{"compound": "zinc-blende cadmium oxide(110) slab", "system": "thickness t = 10.9 Å", "method": "PBEsol", "computed bandgap [eV]": 0.45, "measured": "CdO (Fm-3m): optical gap = 2.29 eV (polycrystal, direct, Burstein-shifted, electron concentration 0.9 to 1.6e20 cm-3, photocurrent quantum yield spectra)"}
{"compound": "orthorhombic Fe2CoNiB2", "space_group": "Fmm2", "method": "PBEsol", "DOS within ~0.2 eV of EF [states/eV per atom]": 0.994, "spin polarisation near the Fermi level [%]": -29.33, "largest on-site spin moment [μ_B]": 1.664}
{"compound": "trigonal CdMgTe2(11-20) slab", "space_group": "P3m1", "system": "thickness t = 9.3 Å", "method": "PBEsol", "EA [eV]": 3.76}
{"compound": "trigonal Mg3Zn5O8", "space_group": "P3m1", "system": "neutral V_Mg defect (site 3 of 3), supercell size: 48 atoms", "method": "PBEsol", "remark": "doubtful: the moment doesn't fit the electron count, so bands are partly filled on this k-mesh", "M_tot per cell [μ_B]": 1.838, "largest on-site spin moment [μ_B]": 0.310}
{"compound": "cubic Mg2AgZn(110) slab", "space_group": "Fm-3m", "system": "thickness t = 14.1 Å", "method": "PBE+D3(BJ)", "DOS within ~0.2 eV of EF [states/eV per atom]": 0.343}
{"compound": "FeB (iron monoboride)", "system": "(001)-cut slab, approx. thickness 8 Å, Mn instead of the outermost Fe", "method": "revPBE", "work function [eV]": 4.47}
{"compound": "orthorhombic CaBi2(001) slab", "space_group": "Cmcm", "system": "thickness t = 11.3 Å", "method": "r2SCAN", "work function [eV]": 3.92}
{"compound": "trigonal PtSTe", "space_group": "P3m1", "system": "two-dimensional crystal, 4-layer", "method": "PBE+D3(BJ)", "DOS within ~0.2 eV of EF [states/eV per atom]": 0.286}